Calculated properties

According to r2SCAN ΔSCF on r2SCAN+rVV10 geometries, a surface Ni atom (bonded to 5 Si, and to Si of the adsorbate; 1.4 Å below the adsorbate-free surface's top heavy atom) beside reacted SiH2 (split into SiH (on Ni and Si) and H (on Ni)) on NiSi(010) (clean surface, Pnma indexing, b = shortest axis) (areal coverage of 0.89 per square nanometer) (remark: its lab check passed, but had no case like this; the thin slab distorts; the surface is metastable, as it has a lower form; other products may be lower) has a ΔBE(Ni 2p3/2) vs. the substrate peak of -0.28 eV, a Ni 2p3/2 CLS in the initial-state approximation, relative to the substrate peak of -0.24 eV and a Ni 2p3/2 final-state shift vs. the substrate line of -0.04 eV.
At the RPBE ΔSCF on r2SCAN+rVV10 geometries level, a surface Ni atom (bonded to 9 Ni; level with the surface's top heavy atom; one of 16 alike) of bare Ni(111) (remark: about the mean of a spin-split line) shows a ΔBE(Ni 2p3/2) vs. the substrate peak of -0.34 eV.